[optPBE-vdW] Mg2Ir5CuB2 (P4/mbm), Zn dopant on an Ir site (ZnIr) (4-fold site), 1 in 20 (remark: doubtful): near-Fermi-level density of states (DOS, window half-width ≈ 0.4 eV) = 0.432 states/eV per atom
[DFT (PBEsol)] (0001)-oriented Ru2Co surface (P-3m1), 18.9 Å film: near-Fermi-level density of states (DOS, window half-width ≈ 0.2 eV) = 1.508 states/eV per atom, spin polarization ratio near the Fermi energy = -2.38 %, maximum local spin moment = 1.010 Bohr magnetons
[SOGGA] YMnRuC2 (I-4m2), Co dopant on a Ru site (CoRu), 1 in 5 (remark: doubtful: it includes the strain energy of another functional's geometry): substitutional energy = -1.0 eV
[hybrid DFT (HSE06)] HfTiV8Si6 (C2), neutral antisite Hf on the vanadium sublattice (Hf_{V}), 32-atom cell: near-Fermi-level density of states (DOS, window half-width ≈ 0.4 eV) = 0.510 states/eV per atom